{"formula": "Rb2MgHg3F12", "sg": "No. 166", "xc": "DFT-r2SCAN", "formation energy from the elements [eV per atom]": -2.11}
{"formula": "Ti3CPN", "sg": "No. 164", "xc": "DFT-r2SCAN", "formation energy from the elements [eV per atom]": -1.38}
{"formula": "La4Sn5Ge2", "sg": "P2/m", "xc": "DFT-r2SCAN", "formation energy from the elements [eV per atom]": -0.79}
{"formula": "In2Sb2O5Cl2", "sg": "No. 2", "xc": "r2SCAN+rVV10", "formation energy from the elements [eV per atom]": -1.61}
{"formula": "Sr4CuFe3O12", "sg": "No. 229", "xc": "r2SCAN+U", "formation energy from the elements [eV per atom]": -2.05}
{"formula": "BiIn2SnTe4", "sg": "No. 10", "xc": "r2SCAN+rVV10", "formation energy from the elements [eV per atom]": -0.30}
{"formula": "NaCeBr4", "sg": "No. 12", "xc": "r2SCAN+rVV10", "formation energy from the elements [eV per atom]": -1.99}
{"formula": "Y3Al4Si2", "sg": "No. 189", "xc": "DFT-r2SCAN", "formation energy from the elements [eV per atom]": -0.59}
{"formula": "CoPtSnO6", "sg": "No. 102", "xc": "r2SCAN+U", "formation energy from the elements [eV per atom]": -1.15}
{"formula": "Mn3Ni2RhAs3", "sg": "No. 38", "xc": "DFT-r2SCAN", "formation energy from the elements [eV per atom]": -0.44}
{"formula": "AgPdSe4", "sg": "No. 13", "xc": "DFT-r2SCAN", "formation energy from the elements [eV per atom]": -0.15}
{"formula": "TlSe2F9", "sg": "P-1", "xc": "r2SCAN+rVV10", "formation energy from the elements [eV per atom]": -1.88}
{"formula": "Ca2Au2GaAl3", "sg": "No. 8", "xc": "DFT-r2SCAN", "formation energy from the elements [eV per atom]": -0.62}
{"formula": "Au3ZnGa2", "sg": "No. 59", "xc": "DFT-r2SCAN", "formation energy from the elements [eV per atom]": -0.20}
{"formula": "Ti2Co2Sn", "sg": "No. 65", "xc": "DFT-r2SCAN", "formation energy from the elements [eV per atom]": -0.27}
{"formula": "ZrTiMoRh", "sg": "No. 99", "xc": "DFT-r2SCAN", "formation energy from the elements [eV per atom]": -0.47}
{"formula": "Pd6PtCu2", "sg": "P42/mnm", "xc": "DFT-r2SCAN", "formation energy from the elements [eV per atom]": -0.06}
{"formula": "Y2MnB6", "sg": "No. 55", "xc": "DFT-r2SCAN", "formation energy from the elements [eV per atom]": -0.63}
{"formula": "In3Te4", "sg": "C2/m", "xc": "r2SCAN+rVV10", "formation energy from the elements [eV per atom]": -0.36}
{"formula": "CsSr2NpO5", "sg": "No. 71", "xc": "DFT-r2SCAN", "formation energy from the elements [eV per atom]": -2.99}
{"formula": "Cs3La2CeSe6", "sg": "No. 12", "xc": "r2SCAN+rVV10", "formation energy from the elements [eV per atom]": -2.07}
{"formula": "Co3Ru", "sg": "P-6m2", "xc": "DFT-r2SCAN", "formation energy from the elements [eV per atom]": 0.15}
{"formula": "ZrTaAlC", "sg": "No. 164", "xc": "DFT-r2SCAN", "formation energy from the elements [eV per atom]": -0.64}
{"formula": "FeRhAs4", "sg": "No. 10", "xc": "DFT-r2SCAN", "formation energy from the elements [eV per atom]": -0.33}